Crystal; Space group; Method; Remark; BaPdMnGa–BaPtMnGa mixing energy (R3m endmembers as reference) [meV/atom]
Ba3PdPt2Mn3Ga3; Cm; HSE12s; doubtful: it includes the strain energy of another functional's geometry; 0.887